Relaxed structures from a DFT study of the etch step *RuI + *I → RuI2(g) (the Ru is an adatom, and takes I from the terrace) on Ru(0001) with 4.0 I per nm² on its terrace

They can include metastable forms and reference structures, such as a clean host or a free molecule. Learned potentials proposed many of the starting structures, and made any amorphous part.

A slab (I5Ru65), relaxed in r2SCAN+rVV10 with the first 32 atoms held:
70
Lattice="10.788 0 0 -5.394 9.3427 0 0 0 22.5" pbc="T T F"
Ru 0 1.557 6
Ru 2.697 1.557 6
Ru 5.394 1.557 6
Ru 8.091 1.557 6
Ru -1.348 3.893 6
Ru 1.349 3.893 6
Ru 4.046 3.893 6
Ru 6.743 3.893 6
Ru -2.697 6.229 6
Ru 0 6.229 6
Ru 2.697 6.229 6
Ru 5.394 6.229 6
Ru -4.045 8.564 6
Ru -1.348 8.564 6
Ru 1.349 8.564 6
Ru 4.046 8.564 6
Ru 1.349 0.779 8.126
Ru 4.045 0.779 8.126
Ru 6.743 0.779 8.126
Ru 9.44 0.779 8.126
Ru 0 3.114 8.126
Ru 2.697 3.114 8.126
Ru 5.394 3.114 8.126
Ru 8.091 3.114 8.126
Ru -1.348 5.45 8.126
Ru 1.349 5.45 8.126
Ru 4.046 5.45 8.126
Ru 6.743 5.45 8.126
Ru -2.697 7.786 8.126
Ru 0 7.786 8.126
Ru 2.697 7.786 8.126
Ru 5.394 7.786 8.126
Ru 2.7 1.56 10.249
Ru 1.349 3.885 10.245
Ru 2.697 6.226 10.236
Ru 5.405 6.22 10.241
Ru 4.049 8.566 10.238
Ru -0.004 1.569 10.253
Ru 5.398 1.566 10.258
Ru 8.095 1.558 10.254
Ru -1.345 3.898 10.251
Ru 4.041 3.895 10.273
Ru 6.736 3.894 10.266
Ru -2.7 6.222 10.256
Ru -0.012 6.234 10.25
Ru -4.052 8.564 10.251
Ru -1.346 8.555 10.253
Ru 1.34 8.566 10.253
Ru 1.36 0.816 12.304
Ru 4.037 0.756 12.298
Ru 6.737 0.786 12.294
Ru 9.454 0.779 12.31
Ru 0.008 3.103 12.289
Ru 2.581 3.081 12.348
Ru 8.101 3.117 12.307
Ru -1.357 5.446 12.313
Ru 1.339 5.447 12.311
Ru 6.744 5.472 12.298
Ru 4.038 5.55 12.322
Ru -2.72 7.789 12.299
Ru 0.003 7.778 12.306
Ru 2.716 7.794 12.293
Ru 5.376 7.757 12.312
Ru 5.469 3.079 12.372
Ru 3.872 4.023 14.056
I 2.697 0.016 14.548
I 6.846 2.296 14.58
I -0.015 6.217 14.55
I 4.038 8.527 14.555
I 3.32 4.414 16.538

A slab (I5Ru65), relaxed in r2SCAN+rVV10 with the first 32 atoms held:
70
Lattice="10.788 0 0 -5.394 9.3427 0 0 0 22.5" pbc="T T F"
Ru 0 1.557 6
Ru 2.697 1.557 6
Ru 5.394 1.557 6
Ru 8.091 1.557 6
Ru -1.348 3.893 6
Ru 1.349 3.893 6
Ru 4.046 3.893 6
Ru 6.743 3.893 6
Ru -2.697 6.229 6
Ru 0 6.229 6
Ru 2.697 6.229 6
Ru 5.394 6.229 6
Ru -4.045 8.564 6
Ru -1.348 8.564 6
Ru 1.349 8.564 6
Ru 4.046 8.564 6
Ru 1.349 0.779 8.126
Ru 4.045 0.779 8.126
Ru 6.743 0.779 8.126
Ru 9.44 0.779 8.126
Ru 0 3.114 8.126
Ru 2.697 3.114 8.126
Ru 5.394 3.114 8.126
Ru 8.091 3.114 8.126
Ru -1.348 5.45 8.126
Ru 1.349 5.45 8.126
Ru 4.046 5.45 8.126
Ru 6.743 5.45 8.126
Ru -2.697 7.786 8.126
Ru 0 7.786 8.126
Ru 2.697 7.786 8.126
Ru 5.394 7.786 8.126
Ru -0.002 1.563 10.247
Ru 2.696 1.57 10.243
Ru 5.405 1.566 10.249
Ru 1.354 3.896 10.242
Ru 6.729 3.905 10.248
Ru -0.008 6.235 10.244
Ru -4.045 8.568 10.243
Ru 1.342 8.577 10.246
Ru 4.044 8.565 10.243
Ru 8.078 1.557 10.255
Ru -1.352 3.897 10.253
Ru 4.039 3.887 10.279
Ru -2.702 6.221 10.252
Ru 2.694 6.226 10.258
Ru 5.396 6.223 10.261
Ru -1.345 8.557 10.259
Ru 1.362 0.79 12.299
Ru 4.057 0.767 12.316
Ru 6.728 0.786 12.299
Ru 9.426 0.79 12.29
Ru 0.015 3.098 12.3
Ru 8.063 3.112 12.32
Ru 1.32 5.449 12.305
Ru 6.756 5.438 12.301
Ru -1.356 5.464 12.309
Ru -2.723 7.784 12.289
Ru 0.019 7.789 12.309
Ru 2.703 7.809 12.291
Ru 5.396 7.783 12.286
Ru 5.506 3.038 12.361
Ru 2.604 3.065 12.354
Ru 4.048 5.545 12.372
Ru 4.028 3.725 14.052
I 9.45 2.303 14.543
I -2.768 9.278 14.539
I -0.008 6.238 14.56
I 4.077 7.21 14.575
I 3.785 3.324 16.587

A slab (I5Ru65), relaxed in r2SCAN+rVV10 with the first 32 atoms held:
70
Lattice="10.788 0 0 -5.394 9.3427 0 0 0 22.5" pbc="T T F"
Ru 0 1.557 6
Ru 2.697 1.557 6
Ru 5.394 1.557 6
Ru 8.091 1.557 6
Ru -1.348 3.893 6
Ru 1.349 3.893 6
Ru 4.046 3.893 6
Ru 6.743 3.893 6
Ru -2.697 6.229 6
Ru 0 6.229 6
Ru 2.697 6.229 6
Ru 5.394 6.229 6
Ru -4.045 8.564 6
Ru -1.348 8.564 6
Ru 1.349 8.564 6
Ru 4.046 8.564 6
Ru 1.349 0.779 8.126
Ru 4.045 0.779 8.126
Ru 6.743 0.779 8.126
Ru 9.44 0.779 8.126
Ru 0 3.114 8.126
Ru 2.697 3.114 8.126
Ru 5.394 3.114 8.126
Ru 8.091 3.114 8.126
Ru -1.348 5.45 8.126
Ru 1.349 5.45 8.126
Ru 4.046 5.45 8.126
Ru 6.743 5.45 8.126
Ru -2.697 7.786 8.126
Ru 0 7.786 8.126
Ru 2.697 7.786 8.126
Ru 5.394 7.786 8.126
Ru 0.005 1.571 10.231
Ru 8.086 1.556 10.235
Ru 1.339 3.892 10.239
Ru 6.735 3.902 10.244
Ru -2.701 6.234 10.247
Ru 5.373 6.232 10.246
Ru -4.038 8.568 10.242
Ru 4.05 8.564 10.248
Ru 2.692 1.55 10.258
Ru 5.391 1.559 10.252
Ru -1.344 3.891 10.252
Ru 4.038 3.908 10.251
Ru 0.001 6.241 10.252
Ru 2.696 6.228 10.297
Ru -1.349 8.562 10.263
Ru 1.338 8.562 10.269
Ru 1.325 0.784 12.306
Ru 4.059 0.786 12.291
Ru 6.759 0.793 12.3
Ru 9.436 0.809 12.269
Ru 0.019 3.127 12.284
Ru 2.683 3.107 12.311
Ru 5.375 3.138 12.297
Ru 8.086 3.123 12.278
Ru 1.213 5.334 12.338
Ru -1.336 5.42 12.308
Ru 6.705 5.435 12.298
Ru -2.71 7.802 12.299
Ru 5.416 7.787 12.303
Ru 4.134 5.404 12.384
Ru -0.022 7.774 12.358
Ru 2.713 7.917 12.365
Ru 2.512 6.216 14.017
I 7.998 4.591 14.544
I 8.221 0.4 14.599
I 4.094 2.328 14.555
I -4.027 8.577 14.563
I 0.124 7.239 15.092

A slab (I5Ru65, net moment 1.3 μB), relaxed in r2SCAN+rVV10 with the first 32 atoms held:
70
Lattice="10.788 0 0 -5.394 9.3427 0 0 0 22.5" pbc="T T F"
Ru 0 1.557 6
Ru 2.697 1.557 6
Ru 5.394 1.557 6
Ru 8.091 1.557 6
Ru -1.348 3.893 6
Ru 1.349 3.893 6
Ru 4.046 3.893 6
Ru 6.743 3.893 6
Ru -2.697 6.229 6
Ru 0 6.229 6
Ru 2.697 6.229 6
Ru 5.394 6.229 6
Ru -4.045 8.564 6
Ru -1.348 8.564 6
Ru 1.349 8.564 6
Ru 4.046 8.564 6
Ru 1.349 0.779 8.126
Ru 4.045 0.779 8.126
Ru 6.743 0.779 8.126
Ru 9.44 0.779 8.126
Ru 0 3.114 8.126
Ru 2.697 3.114 8.126
Ru 5.394 3.114 8.126
Ru 8.091 3.114 8.126
Ru -1.348 5.45 8.126
Ru 1.349 5.45 8.126
Ru 4.046 5.45 8.126
Ru 6.743 5.45 8.126
Ru -2.697 7.786 8.126
Ru 0 7.786 8.126
Ru 2.697 7.786 8.126
Ru 5.394 7.786 8.126
Ru -0.003 1.563 10.247
Ru 2.696 1.57 10.247
Ru 5.405 1.564 10.249
Ru 1.353 3.896 10.243
Ru 6.731 3.906 10.245
Ru -0.008 6.235 10.244
Ru -4.045 8.567 10.244
Ru 1.342 8.576 10.247
Ru 4.044 8.564 10.243
Ru 8.079 1.557 10.254
Ru -1.352 3.897 10.253
Ru 4.04 3.885 10.276
Ru -2.702 6.222 10.253
Ru 2.694 6.226 10.257
Ru 5.395 6.223 10.262
Ru -1.345 8.558 10.26
Ru 1.36 0.789 12.299
Ru 4.055 0.77 12.321
Ru 6.727 0.785 12.299
Ru 9.425 0.789 12.29
Ru 5.51 3.043 12.349
Ru 0.016 3.097 12.301
Ru 8.064 3.112 12.318
Ru 1.32 5.448 12.305
Ru 6.755 5.437 12.301
Ru -1.356 5.465 12.308
Ru -2.722 7.785 12.29
Ru 0.018 7.79 12.311
Ru 2.704 7.805 12.29
Ru 5.396 7.781 12.287
Ru 2.605 3.072 12.353
Ru 4.047 5.533 12.368
Ru 4.059 3.704 14.073
I 9.43 2.299 14.543
I -2.765 9.289 14.537
I -0.01 6.237 14.559
I 4.073 7.183 14.57
I 4.028 3.289 16.619

A slab (I3Ru64), relaxed in r2SCAN+rVV10 with the first 32 atoms held:
67
Lattice="10.788 0 0 -5.394 9.3427 0 0 0 22.5" pbc="T T F"
Ru 0 1.557 6
Ru 2.697 1.557 6
Ru 5.394 1.557 6
Ru 8.091 1.557 6
Ru -1.348 3.893 6
Ru 1.349 3.893 6
Ru 4.046 3.893 6
Ru 6.743 3.893 6
Ru -2.697 6.229 6
Ru 0 6.229 6
Ru 2.697 6.229 6
Ru 5.394 6.229 6
Ru -4.045 8.564 6
Ru -1.348 8.564 6
Ru 1.349 8.564 6
Ru 4.046 8.564 6
Ru 1.349 0.779 8.126
Ru 4.045 0.779 8.126
Ru 6.743 0.779 8.126
Ru 9.44 0.779 8.126
Ru 0 3.114 8.126
Ru 2.697 3.114 8.126
Ru 5.394 3.114 8.126
Ru 8.091 3.114 8.126
Ru -1.348 5.45 8.126
Ru 1.349 5.45 8.126
Ru 4.046 5.45 8.126
Ru 6.743 5.45 8.126
Ru -2.697 7.786 8.126
Ru 0 7.786 8.126
Ru 2.697 7.786 8.126
Ru 5.394 7.786 8.126
Ru 5.403 1.565 10.246
Ru -0.002 6.23 10.242
Ru 1.347 8.574 10.247
Ru -0.009 1.558 10.251
Ru 2.696 1.566 10.256
Ru 8.081 1.555 10.262
Ru -1.353 3.902 10.259
Ru 1.358 3.891 10.255
Ru 4.043 3.886 10.253
Ru 6.726 3.903 10.254
Ru -2.705 6.22 10.255
Ru 2.694 6.229 10.254
Ru 5.395 6.232 10.259
Ru -4.055 8.564 10.253
Ru -1.346 8.566 10.255
Ru 4.044 8.555 10.253
Ru 1.349 0.78 12.296
Ru 4.053 0.801 12.316
Ru 6.724 0.777 12.293
Ru 9.416 0.76 12.308
Ru 0.001 3.103 12.296
Ru 2.721 3.14 12.297
Ru 5.381 3.128 12.299
Ru 8.067 3.118 12.315
Ru 1.365 5.443 12.32
Ru 6.708 5.448 12.298
Ru -1.354 5.466 12.315
Ru 4.058 5.452 12.297
Ru -2.731 7.784 12.301
Ru 0.022 7.793 12.312
Ru 2.719 7.791 12.287
Ru 5.364 7.751 12.297
I 2.659 0.031 14.537
I 9.424 2.296 14.537
I 0.048 6.248 14.547

A slab (I3Ru64), relaxed in r2SCAN+rVV10 with the first 32 atoms held:
67
Lattice="10.788 0 0 -5.394 9.3427 0 0 0 22.5" pbc="T T F"
Ru 0 1.557 6
Ru 2.697 1.557 6
Ru 5.394 1.557 6
Ru 8.091 1.557 6
Ru -1.348 3.893 6
Ru 1.349 3.893 6
Ru 4.046 3.893 6
Ru 6.743 3.893 6
Ru -2.697 6.229 6
Ru 0 6.229 6
Ru 2.697 6.229 6
Ru 5.394 6.229 6
Ru -4.045 8.564 6
Ru -1.348 8.564 6
Ru 1.349 8.564 6
Ru 4.046 8.564 6
Ru 1.349 0.779 8.126
Ru 4.045 0.779 8.126
Ru 6.743 0.779 8.126
Ru 9.44 0.779 8.126
Ru 0 3.114 8.126
Ru 2.697 3.114 8.126
Ru 5.394 3.114 8.126
Ru 8.091 3.114 8.126
Ru -1.348 5.45 8.126
Ru 1.349 5.45 8.126
Ru 4.046 5.45 8.126
Ru 6.743 5.45 8.126
Ru -2.697 7.786 8.126
Ru 0 7.786 8.126
Ru 2.697 7.786 8.126
Ru 5.394 7.786 8.126
Ru 0.001 1.554 10.245
Ru 6.736 3.898 10.245
Ru -0.002 6.221 10.246
Ru -4.041 8.566 10.248
Ru 2.687 1.562 10.252
Ru 5.388 1.565 10.259
Ru 8.095 1.557 10.262
Ru -1.351 3.9 10.258
Ru 1.35 3.901 10.259
Ru 4.041 3.891 10.254
Ru -2.695 6.239 10.255
Ru 2.69 6.234 10.261
Ru 5.392 6.236 10.254
Ru -1.355 8.564 10.253
Ru 1.348 8.559 10.251
Ru 4.037 8.563 10.254
Ru 1.349 0.77 12.323
Ru 4.033 0.783 12.307
Ru 6.741 0.759 12.297
Ru 9.438 0.765 12.315
Ru 0.002 3.145 12.319
Ru 2.704 3.148 12.289
Ru 5.377 3.135 12.317
Ru 8.075 3.132 12.301
Ru 1.358 5.447 12.294
Ru -1.331 5.47 12.285
Ru 4.006 5.474 12.291
Ru 6.743 5.486 12.322
Ru -2.719 7.778 12.292
Ru -0.009 7.764 12.316
Ru 2.72 7.761 12.298
Ru 5.384 7.768 12.288
I -0.006 1.577 14.538
I 6.747 3.948 14.547
I -0.013 9.304 14.536

A slab (I3Ru64), relaxed in r2SCAN+rVV10 with the first 32 atoms held:
67
Lattice="10.788 0 0 -5.394 9.3427 0 0 0 22.5" pbc="T T F"
Ru 0 1.557 6
Ru 2.697 1.557 6
Ru 5.394 1.557 6
Ru 8.091 1.557 6
Ru -1.348 3.893 6
Ru 1.349 3.893 6
Ru 4.046 3.893 6
Ru 6.743 3.893 6
Ru -2.697 6.229 6
Ru 0 6.229 6
Ru 2.697 6.229 6
Ru 5.394 6.229 6
Ru -4.045 8.564 6
Ru -1.348 8.564 6
Ru 1.349 8.564 6
Ru 4.046 8.564 6
Ru 1.349 0.779 8.126
Ru 4.045 0.779 8.126
Ru 6.743 0.779 8.126
Ru 9.44 0.779 8.126
Ru 0 3.114 8.126
Ru 2.697 3.114 8.126
Ru 5.394 3.114 8.126
Ru 8.091 3.114 8.126
Ru -1.348 5.45 8.126
Ru 1.349 5.45 8.126
Ru 4.046 5.45 8.126
Ru 6.743 5.45 8.126
Ru -2.697 7.786 8.126
Ru 0 7.786 8.126
Ru 2.697 7.786 8.126
Ru 5.394 7.786 8.126
Ru -0.008 1.561 10.25
Ru 8.09 1.557 10.245
Ru 4.042 3.882 10.25
Ru -2.702 6.223 10.244
Ru 2.691 1.567 10.259
Ru 5.4 1.563 10.255
Ru -1.345 3.903 10.257
Ru 1.351 3.894 10.258
Ru 6.733 3.906 10.255
Ru -0.003 6.235 10.258
Ru 2.692 6.228 10.252
Ru 5.399 6.229 10.255
Ru -4.042 8.569 10.251
Ru -1.346 8.558 10.258
Ru 1.333 8.565 10.256
Ru 4.047 8.573 10.256
Ru 1.346 0.803 12.308
Ru 4.046 0.795 12.307
Ru 6.736 0.779 12.315
Ru 9.433 0.8 12.313
Ru 0.024 3.149 12.288
Ru 2.686 3.137 12.297
Ru 5.376 3.136 12.284
Ru 8.082 3.147 12.32
Ru 1.313 5.437 12.3
Ru 4.046 5.429 12.314
Ru 6.759 5.439 12.294
Ru -1.339 5.456 12.293
Ru -2.688 7.768 12.316
Ru 0.003 7.758 12.3
Ru 2.677 7.767 12.302
Ru 5.39 7.778 12.301
I 2.701 0.004 14.531
I 8.072 1.614 14.545
I 4.061 6.972 14.538

A slab (I5Ru65), relaxed in r2SCAN+rVV10 with the first 32 atoms held:
70
Lattice="10.788 0 0 -5.394 9.3427 0 0 0 22.5" pbc="T T F"
Ru 0 1.557 6
Ru 2.697 1.557 6
Ru 5.394 1.557 6
Ru 8.091 1.557 6
Ru -1.348 3.893 6
Ru 1.349 3.893 6
Ru 4.046 3.893 6
Ru 6.743 3.893 6
Ru -2.697 6.229 6
Ru 0 6.229 6
Ru 2.697 6.229 6
Ru 5.394 6.229 6
Ru -4.045 8.564 6
Ru -1.348 8.564 6
Ru 1.349 8.564 6
Ru 4.046 8.564 6
Ru 1.349 0.779 8.126
Ru 4.045 0.779 8.126
Ru 6.743 0.779 8.126
Ru 9.44 0.779 8.126
Ru 0 3.114 8.126
Ru 2.697 3.114 8.126
Ru 5.394 3.114 8.126
Ru 8.091 3.114 8.126
Ru -1.348 5.45 8.126
Ru 1.349 5.45 8.126
Ru 4.046 5.45 8.126
Ru 6.743 5.45 8.126
Ru -2.697 7.786 8.126
Ru 0 7.786 8.126
Ru 2.697 7.786 8.126
Ru 5.394 7.786 8.126
Ru -0.001 1.558 10.25
Ru 8.085 1.555 10.247
Ru -2.701 6.227 10.232
Ru -0.022 6.238 10.23
Ru 5.395 6.223 10.232
Ru 5.383 1.549 10.258
Ru 2.707 1.558 10.258
Ru -1.337 3.887 10.253
Ru 1.348 3.884 10.263
Ru 4.032 3.912 10.271
Ru 6.74 3.902 10.255
Ru 2.705 6.225 10.251
Ru 1.355 8.55 10.272
Ru -4.035 8.567 10.252
Ru -1.353 8.579 10.258
Ru 4.034 8.552 10.261
Ru 1.353 0.769 12.295
Ru 4.032 0.767 12.294
Ru 6.732 0.782 12.3
Ru 9.44 0.771 12.292
Ru -0.02 3.111 12.297
Ru 5.4 3.118 12.304
Ru 8.099 3.101 12.287
Ru -1.329 5.429 12.311
Ru 1.199 5.365 12.303
Ru 6.714 5.46 12.316
Ru -2.676 7.777 12.303
Ru 0.001 7.798 12.317
Ru 5.392 7.784 12.284
Ru 2.694 3.085 12.387
Ru 4.179 5.424 12.36
Ru 2.701 7.793 12.369
Ru 2.617 5.497 14.125
I 6.756 2.374 14.548
I -2.659 6.245 14.55
I 5.356 9.341 14.541
I 1.418 7.78 14.747
I 2.565 3.095 15.126

A slab (I5Ru65), relaxed in r2SCAN+rVV10 with the first 32 atoms held:
70
Lattice="10.788 0 0 -5.394 9.3427 0 0 0 22.5" pbc="T T F"
Ru 0 1.557 6
Ru 2.697 1.557 6
Ru 5.394 1.557 6
Ru 8.091 1.557 6
Ru -1.348 3.893 6
Ru 1.349 3.893 6
Ru 4.046 3.893 6
Ru 6.743 3.893 6
Ru -2.697 6.229 6
Ru 0 6.229 6
Ru 2.697 6.229 6
Ru 5.394 6.229 6
Ru -4.045 8.564 6
Ru -1.348 8.564 6
Ru 1.349 8.564 6
Ru 4.046 8.564 6
Ru 1.349 0.779 8.126
Ru 4.045 0.779 8.126
Ru 6.743 0.779 8.126
Ru 9.44 0.779 8.126
Ru 0 3.114 8.126
Ru 2.697 3.114 8.126
Ru 5.394 3.114 8.126
Ru 8.091 3.114 8.126
Ru -1.348 5.45 8.126
Ru 1.349 5.45 8.126
Ru 4.046 5.45 8.126
Ru 6.743 5.45 8.126
Ru -2.697 7.786 8.126
Ru 0 7.786 8.126
Ru 2.697 7.786 8.126
Ru 5.394 7.786 8.126
Ru -0.007 1.55 10.242
Ru 2.695 1.552 10.24
Ru -2.693 6.23 10.228
Ru 0.001 6.23 10.231
Ru 2.677 6.234 10.237
Ru 5.401 1.561 10.266
Ru 8.078 1.552 10.256
Ru -1.355 3.901 10.252
Ru 1.361 3.895 10.259
Ru 4.043 3.885 10.271
Ru 6.73 3.908 10.267
Ru 5.397 6.22 10.258
Ru -4.055 8.547 10.253
Ru 4.051 8.548 10.269
Ru -1.336 8.572 10.25
Ru 1.345 8.578 10.259
Ru 1.334 0.75 12.271
Ru 4.048 0.773 12.303
Ru 6.724 0.766 12.292
Ru 9.428 0.784 12.298
Ru -0.008 3.107 12.269
Ru 2.683 3.076 12.333
Ru 8.101 3.122 12.302
Ru 1.361 5.443 12.321
Ru 3.89 5.363 12.321
Ru 6.878 5.431 12.34
Ru -1.382 5.466 12.31
Ru -2.698 7.772 12.265
Ru 0.01 7.786 12.304
Ru 2.699 7.8 12.32
Ru 5.413 3.097 12.4
Ru 5.409 7.8 12.367
Ru 5.337 5.556 14.118
I 2.597 1.307 14.547
I -1.319 2.402 14.543
I -0.008 6.289 14.553
I 4.119 7.83 14.736
I 5.667 3.237 15.201
